DFT results

homogeneous gas-phase silylation step Rh(CH₂CHCH₂)(CO)₂ + SiH₄ → Rh(SiH₃)(CO)₂ + CH₃CHCH₂ / transition-state theory with Eckart tunneling on PW6B95-D3(BJ)//ωB97X-D3(BJ) (remark: not checked against measurements) / log₁₀ of the rate coefficient in cm³ molecule⁻¹ s⁻¹ at 100 °C in the high-pressure limit -21.8 / log₁₀ of the rate coefficient in cm³ molecule⁻¹ s⁻¹ at 200 °C in the high-pressure limit -20.0 / log₁₀ of the rate coefficient in cm³ molecule⁻¹ s⁻¹ at 300 °C in the high-pressure limit -18.8 / log₁₀ of the rate coefficient in cm³ molecule⁻¹ s⁻¹ at 400 °C in the high-pressure limit -17.9
the gas-phase addition MoO2Br2 + NH3 → Mo(NH2O)(OH)Br2 / transition-state theory with Eckart tunneling on PW6B95-D3(BJ)//ωB97X-D3(BJ) (remark: not checked against measurements; part of the path wasn't followed, so the barrier may be higher; needs a change of spin, so may be far slower; may be far slower at low pressure) / log10(k∞/cm³ molecule⁻¹ s⁻¹) at 100 °C on the triplet surface -53.4 / log10(k∞/cm³ molecule⁻¹ s⁻¹) at 200 °C on the triplet surface -45.0 / log10(k∞/cm³ molecule⁻¹ s⁻¹) at 300 °C on the triplet surface -39.5 / log10(k∞/cm³ molecule⁻¹ s⁻¹) at 400 °C on the triplet surface -35.6
homogeneous gas-phase silylation step HfCl₄ + SiH₄ → Hf(SiH₃)Cl₃ + HCl / transition-state theory with Eckart tunneling on CCSD(T)//ωB97X-D3(BJ) (remark: not checked against measurements; its basis overbinds saddles with such heavy atoms, so the barrier is probably too low) / log₁₀ of the rate coefficient in cm³ molecule⁻¹ s⁻¹ at 100 °C in the high-pressure limit -41.4 / log₁₀ of the rate coefficient in cm³ molecule⁻¹ s⁻¹ at 200 °C in the high-pressure limit -35.2 / log₁₀ of the rate coefficient in cm³ molecule⁻¹ s⁻¹ at 300 °C in the high-pressure limit -31.1 / log₁₀ of the rate coefficient in cm³ molecule⁻¹ s⁻¹ at 400 °C in the high-pressure limit -28.2
homogeneous gas-phase silylation step TiI₄ + SiH₄ → Ti(SiH₃)I₃ + HI / transition-state theory with Eckart tunneling on PBE0-D3(BJ)//ωB97X-D3(BJ) (remark: not checked against measurements) / log₁₀ of the rate coefficient in cm³ molecule⁻¹ s⁻¹ at 100 °C in the high-pressure limit -36.2 / log₁₀ of the rate coefficient in cm³ molecule⁻¹ s⁻¹ at 200 °C in the high-pressure limit -31.0 / log₁₀ of the rate coefficient in cm³ molecule⁻¹ s⁻¹ at 300 °C in the high-pressure limit -27.6 / log₁₀ of the rate coefficient in cm³ molecule⁻¹ s⁻¹ at 400 °C in the high-pressure limit -25.1
the gas-phase protolysis Ru(C2H5)Cp(CO)2 + HI → RuCpI(CO)2 + C2H6 / transition-state theory with Eckart tunneling on PBE0-D3(BJ)//ωB97X-D3(BJ) (remark: the same calculation in ωB97M-V missed its lab check on rates) / log₁₀ of the rate coefficient in cm³ molecule⁻¹ s⁻¹ at 100 °C in the high-pressure limit -20.7 / log₁₀ of the rate coefficient in cm³ molecule⁻¹ s⁻¹ at 200 °C in the high-pressure limit -19.3 / log₁₀ of the rate coefficient in cm³ molecule⁻¹ s⁻¹ at 300 °C in the high-pressure limit -18.4 / log₁₀ of the rate coefficient in cm³ molecule⁻¹ s⁻¹ at 400 °C in the high-pressure limit -17.6
gas-phase reaction C6H5NH2 + Si(OH)3(Si(OH)3) → SiH(OH)3 + Si(OH)3(NHC6H5), second reactant: a molecular model of an oxygen vacancy, which is an Si-Si bond; surface modeled: silica / transition-state theory with Eckart tunneling on ωB97M-V//ωB97X-D3(BJ) (remark: not checked against measurements; another path may be far faster) / log₁₀ of the rate coefficient in cm³ molecule⁻¹ s⁻¹ at 100 °C in the high-pressure limit -30.9 / log₁₀ of the rate coefficient in cm³ molecule⁻¹ s⁻¹ at 200 °C in the high-pressure limit -28.0 / log₁₀ of the rate coefficient in cm³ molecule⁻¹ s⁻¹ at 300 °C in the high-pressure limit -26.1 / log₁₀ of the rate coefficient in cm³ molecule⁻¹ s⁻¹ at 400 °C in the high-pressure limit -24.7
homogeneous gas-phase silylation step VOCl₃ + Si₂H₆ → VO(SiH₃)Cl₂ + SiH₃Cl / transition-state theory with Eckart tunneling on PBE0-D3(BJ)//ωB97X-D3(BJ) (remark: not checked against measurements) / log₁₀ of the rate coefficient in cm³ molecule⁻¹ s⁻¹ at 100 °C in the high-pressure limit -33.8 / log₁₀ of the rate coefficient in cm³ molecule⁻¹ s⁻¹ at 200 °C in the high-pressure limit -29.7 / log₁₀ of the rate coefficient in cm³ molecule⁻¹ s⁻¹ at 300 °C in the high-pressure limit -27.0 / log₁₀ of the rate coefficient in cm³ molecule⁻¹ s⁻¹ at 400 °C in the high-pressure limit -25.1
formation of TiBr₃ and HBr from TiBr₄ and a free H atom via gas-phase abstraction / transition-state theory with Eckart tunneling on r2SCAN-D4//ωB97X-D3(BJ) (remark: not checked against measurements) / log₁₀ of the rate coefficient in cm³ molecule⁻¹ s⁻¹ at 100 °C in the high-pressure limit -9.6 / log₁₀ of the rate coefficient in cm³ molecule⁻¹ s⁻¹ at 200 °C in the high-pressure limit -9.5 / log₁₀ of the rate coefficient in cm³ molecule⁻¹ s⁻¹ at 300 °C in the high-pressure limit -9.5 / log₁₀ of the rate coefficient in cm³ molecule⁻¹ s⁻¹ at 400 °C in the high-pressure limit -9.4
the gas-phase oxidative addition Co(CO)3 + NH3 → CoH(NH2)(CO)3 / transition-state theory with Eckart tunneling on CCSD(T)//ωB97X-D3(BJ) (remark: the same calculation in ωB97M-V missed its lab check on rates; a large T1 diagnostic; may be far slower at low pressure; its basis overbinds saddles with such heavy atoms, so the barrier is probably too low) / log₁₀ of the rate coefficient in cm³ molecule⁻¹ s⁻¹ at 100 °C in the high-pressure limit -20.9 / log₁₀ of the rate coefficient in cm³ molecule⁻¹ s⁻¹ at 200 °C in the high-pressure limit -19.2 / log₁₀ of the rate coefficient in cm³ molecule⁻¹ s⁻¹ at 300 °C in the high-pressure limit -18.0 / log₁₀ of the rate coefficient in cm³ molecule⁻¹ s⁻¹ at 400 °C in the high-pressure limit -17.2
the gas-phase protolysis B(CH3)3 + HCOOH → B(CH3)2(OCHO) + CH4 / transition-state theory with Eckart tunneling on PW6B95-D3(BJ)//ωB97X-D3(BJ) (remark: the same calculation in ωB97M-V missed its lab check on rates) / log₁₀ of the rate coefficient in cm³ molecule⁻¹ s⁻¹ at 100 °C in the high-pressure limit -20.9 / log₁₀ of the rate coefficient in cm³ molecule⁻¹ s⁻¹ at 200 °C in the high-pressure limit -19.7 / log₁₀ of the rate coefficient in cm³ molecule⁻¹ s⁻¹ at 300 °C in the high-pressure limit -18.9 / log₁₀ of the rate coefficient in cm³ molecule⁻¹ s⁻¹ at 400 °C in the high-pressure limit -18.3
gas-phase reaction CH3C(O)OH + Si(CH3)(OSiH3)3 → CH4 + Si(OSiH3)3(OC(O)(CH3)), second reactant: a molecular model of a methyl; surface modeled: a low-k organosilicate / transition-state theory with Eckart tunneling on PW6B95-D3(BJ)//ωB97X-D3(BJ) (remark: not checked against measurements) / log₁₀ of the rate coefficient in cm³ molecule⁻¹ s⁻¹ at 100 °C in the high-pressure limit -36.6 / log₁₀ of the rate coefficient in cm³ molecule⁻¹ s⁻¹ at 200 °C in the high-pressure limit -32.4 / log₁₀ of the rate coefficient in cm³ molecule⁻¹ s⁻¹ at 300 °C in the high-pressure limit -29.6 / log₁₀ of the rate coefficient in cm³ molecule⁻¹ s⁻¹ at 400 °C in the high-pressure limit -27.6
gas-phase oxidative addition Ru(chd)(CO)2 + H2O → RuH(chd)(OH)(CO)2, chd: 1,3-cyclohexadiene / transition-state theory with Eckart tunneling on ωB97M-V//ωB97X-D3(BJ) (remark: this method missed its lab check on rates; part of the path wasn't followed, so the barrier may be higher; may be far slower at low pressure) / log₁₀ of the rate coefficient in cm³ molecule⁻¹ s⁻¹ at 100 °C in the high-pressure limit -27.4 / log₁₀ of the rate coefficient in cm³ molecule⁻¹ s⁻¹ at 200 °C in the high-pressure limit -24.6 / log₁₀ of the rate coefficient in cm³ molecule⁻¹ s⁻¹ at 300 °C in the high-pressure limit -22.6 / log₁₀ of the rate coefficient in cm³ molecule⁻¹ s⁻¹ at 400 °C in the high-pressure limit -21.2
gas-phase reaction SiCl3(CH2CH2CH3) + SiH3OH → SiCl2(OSiH3)(CH2CH2CH3) + HCl, second reactant: a molecular model of a lone silanol, in its smallest model; surface modeled: silica / transition-state theory with Eckart tunneling on PBE0-D3(BJ)//ωB97X-D3(BJ) (remark: not checked against measurements; part of the path wasn't followed, so the barrier may be higher) / log₁₀ of the rate coefficient in cm³ molecule⁻¹ s⁻¹ at 100 °C in the high-pressure limit -23.9 / log₁₀ of the rate coefficient in cm³ molecule⁻¹ s⁻¹ at 200 °C in the high-pressure limit -22.1 / log₁₀ of the rate coefficient in cm³ molecule⁻¹ s⁻¹ at 300 °C in the high-pressure limit -20.9 / log₁₀ of the rate coefficient in cm³ molecule⁻¹ s⁻¹ at 400 °C in the high-pressure limit -20.1
gas-phase protolysis Ir(acac)(cod) + HCl → Ir(cod)Cl + Hacac, Hacac: acetylacetone (enol), acac: acetylacetonate, cod: 1,5-cyclooctadiene / transition-state theory with Eckart tunneling on r2SCAN-D4//ωB97X-D3(BJ) (remark: the same calculation in ωB97M-V missed its lab check on rates) / log₁₀ of the rate coefficient in cm³ molecule⁻¹ s⁻¹ at 100 °C in the high-pressure limit -17.2 / log₁₀ of the rate coefficient in cm³ molecule⁻¹ s⁻¹ at 200 °C in the high-pressure limit -16.4 / log₁₀ of the rate coefficient in cm³ molecule⁻¹ s⁻¹ at 300 °C in the high-pressure limit -15.8 / log₁₀ of the rate coefficient in cm³ molecule⁻¹ s⁻¹ at 400 °C in the high-pressure limit -15.4
gas-phase reaction between HfF₄ and SiH₂ yielding the insertion product Hf(SiH₂F)F₃ / transition-state theory with Eckart tunneling on PW6B95-D3(BJ)//ωB97X-D3(BJ) (remark: the same calculation in ωB97M-V missed its lab check on rates; in ωB97M-V at 300 °C it's limited by collisions, so only an upper bound; overstated, as the saddle lies below the reactants; may be far slower at low pressure) / log₁₀ of the rate coefficient in cm³ molecule⁻¹ s⁻¹ at 100 °C in the high-pressure limit -9.4 / log₁₀ of the rate coefficient in cm³ molecule⁻¹ s⁻¹ at 200 °C in the high-pressure limit -9.3 / log₁₀ of the rate coefficient in cm³ molecule⁻¹ s⁻¹ at 300 °C in the high-pressure limit -9.3 / log₁₀ of the rate coefficient in cm³ molecule⁻¹ s⁻¹ at 400 °C in the high-pressure limit -9.2
gas-phase reaction NH3 + cyclo[NHSiH2NHSiH2] → NH2SiH2NHSiH2NH2, second reactant: a molecular model of a silazane ring of two Si; surface modeled: silicon nitride / transition-state theory with Eckart tunneling on PBE0-D3(BJ)//ωB97X-D3(BJ) (remark: not checked against measurements; a structure keeps a stray imaginary mode) / log₁₀ of the rate coefficient in cm³ molecule⁻¹ s⁻¹ at 100 °C in the high-pressure limit -20.6 / log₁₀ of the rate coefficient in cm³ molecule⁻¹ s⁻¹ at 200 °C in the high-pressure limit -19.1 / log₁₀ of the rate coefficient in cm³ molecule⁻¹ s⁻¹ at 300 °C in the high-pressure limit -18.1 / log₁₀ of the rate coefficient in cm³ molecule⁻¹ s⁻¹ at 400 °C in the high-pressure limit -17.4
gas-phase ligand-exchange reaction RhCl₃ + Al(C₂H₅)₃ → Rh(C₂H₅)Cl₂ + Al(C₂H₅)₂Cl / transition-state theory with Eckart tunneling on PW6B95-D3(BJ)//ωB97X-D3(BJ) (remark: not checked against measurements; in ωB97M-V at 300 °C it's limited by collisions, so only an upper bound; a ground state's spin is unsure; overstated, as the saddle lies below the reactants; the pair may be trapped as a complex) / log₁₀ of the rate coefficient in cm³ molecule⁻¹ s⁻¹ at 100 °C in the high-pressure limit -9.6 / log₁₀ of the rate coefficient in cm³ molecule⁻¹ s⁻¹ at 200 °C in the high-pressure limit -9.5 / log₁₀ of the rate coefficient in cm³ molecule⁻¹ s⁻¹ at 300 °C in the high-pressure limit -9.5 / log₁₀ of the rate coefficient in cm³ molecule⁻¹ s⁻¹ at 400 °C in the high-pressure limit -9.5
formation of CoCl and SiH₃Cl from CoCl₂ and SiH₃ via gas-phase abstraction / transition-state theory with Eckart tunneling on r2SCAN-D4//ωB97X-D3(BJ) (remark: not checked against measurements; in ωB97M-V at 300 °C it's limited by collisions, so only an upper bound; part of the path wasn't followed, so the barrier may be higher; overstated, as the saddle lies below the reactants) / log₁₀ of the rate coefficient in cm³ molecule⁻¹ s⁻¹ at 100 °C in the high-pressure limit -9.4 / log₁₀ of the rate coefficient in cm³ molecule⁻¹ s⁻¹ at 200 °C in the high-pressure limit -9.3 / log₁₀ of the rate coefficient in cm³ molecule⁻¹ s⁻¹ at 300 °C in the high-pressure limit -9.3 / log₁₀ of the rate coefficient in cm³ molecule⁻¹ s⁻¹ at 400 °C in the high-pressure limit -9.2
gas-phase abstraction Pt(acac)2 + OH → Pt(CH3C(O)CHC(CH2)O)(acac) + H2O, acac: acetylacetonate / transition-state theory with Eckart tunneling on PBE0-D3(BJ)//ωB97X-D3(BJ) (remark: not checked against measurements) / log₁₀ of the rate coefficient in cm³ molecule⁻¹ s⁻¹ at 100 °C in the high-pressure limit -10.4 / log₁₀ of the rate coefficient in cm³ molecule⁻¹ s⁻¹ at 200 °C in the high-pressure limit -10.8 / log₁₀ of the rate coefficient in cm³ molecule⁻¹ s⁻¹ at 300 °C in the high-pressure limit -11.0 / log₁₀ of the rate coefficient in cm³ molecule⁻¹ s⁻¹ at 400 °C in the high-pressure limit -11.2
the gas-phase protolysis SiH3CH3 + HCl → SiH3Cl + CH4 / transition-state theory with Eckart tunneling on r2SCAN-D4//ωB97X-D3(BJ) (remark: the same calculation in ωB97M-V missed its lab check on rates) / log₁₀ of the rate coefficient in cm³ molecule⁻¹ s⁻¹ at 100 °C in the high-pressure limit -34.2 / log₁₀ of the rate coefficient in cm³ molecule⁻¹ s⁻¹ at 200 °C in the high-pressure limit -29.6 / log₁₀ of the rate coefficient in cm³ molecule⁻¹ s⁻¹ at 300 °C in the high-pressure limit -26.7 / log₁₀ of the rate coefficient in cm³ molecule⁻¹ s⁻¹ at 400 °C in the high-pressure limit -24.5
gas-phase reaction Ru(C2H5)Cp(CO)2 + cyclo[OSiH2OSiH2OSiH2OSiH2] → Ru(OSiH2OSiH2OSiH2OSiH2CH2CH3)Cp(CO)2, second reactant: a molecular model of a siloxane ring of four Si; surface modeled: silica / transition-state theory with Eckart tunneling on PW6B95-D3(BJ)//ωB97X-D3(BJ) (remark: not checked against measurements; part of the path wasn't followed, so the barrier may be higher) / log₁₀ of the rate coefficient in cm³ molecule⁻¹ s⁻¹ at 100 °C in the high-pressure limit -48.6 / log₁₀ of the rate coefficient in cm³ molecule⁻¹ s⁻¹ at 200 °C in the high-pressure limit -41.9 / log₁₀ of the rate coefficient in cm³ molecule⁻¹ s⁻¹ at 300 °C in the high-pressure limit -37.4 / log₁₀ of the rate coefficient in cm³ molecule⁻¹ s⁻¹ at 400 °C in the high-pressure limit -34.3
gas-phase ligand-exchange reaction BBr₃ + Al(CH₃)₃ → BBr₂CH₃ + Al(CH₃)₂Br / transition-state theory with Eckart tunneling on ωB97M-V//ωB97X-D3(BJ) (remark: not checked against measurements; overstated, as the saddle lies below the reactants) / log₁₀ of the rate coefficient in cm³ molecule⁻¹ s⁻¹ at 100 °C in the high-pressure limit -15.7 / log₁₀ of the rate coefficient in cm³ molecule⁻¹ s⁻¹ at 200 °C in the high-pressure limit -15.5 / log₁₀ of the rate coefficient in cm³ molecule⁻¹ s⁻¹ at 300 °C in the high-pressure limit -15.3 / log₁₀ of the rate coefficient in cm³ molecule⁻¹ s⁻¹ at 400 °C in the high-pressure limit -15.1
gas-phase ligand exchange Cu(dmap)2 + Si2H6 → CuH(dmap) + CH3N(CH3)CH2CH(CH3)OSiH2SiH3, dmap: 1-dimethylamino-2-propoxide / transition-state theory with Eckart tunneling on ωB97M-V//ωB97X-D3(BJ) (remark: not checked against measurements) / log₁₀ of the rate coefficient in cm³ molecule⁻¹ s⁻¹ at 100 °C in the high-pressure limit -17.9 / log₁₀ of the rate coefficient in cm³ molecule⁻¹ s⁻¹ at 200 °C in the high-pressure limit -17.3 / log₁₀ of the rate coefficient in cm³ molecule⁻¹ s⁻¹ at 300 °C in the high-pressure limit -16.9 / log₁₀ of the rate coefficient in cm³ molecule⁻¹ s⁻¹ at 400 °C in the high-pressure limit -16.6
gas-phase protolysis Rh(cod)Cp + N2H4 → Rh(NH2NH)(cod) + CpH, cod: 1,5-cyclooctadiene / transition-state theory with Eckart tunneling on PBE0-D3(BJ)//ωB97X-D3(BJ) (remark: the same calculation in ωB97M-V missed its lab check on rates) / log₁₀ of the rate coefficient in cm³ molecule⁻¹ s⁻¹ at 100 °C in the high-pressure limit -31.8 / log₁₀ of the rate coefficient in cm³ molecule⁻¹ s⁻¹ at 200 °C in the high-pressure limit -28.2 / log₁₀ of the rate coefficient in cm³ molecule⁻¹ s⁻¹ at 300 °C in the high-pressure limit -25.9 / log₁₀ of the rate coefficient in cm³ molecule⁻¹ s⁻¹ at 400 °C in the high-pressure limit -24.2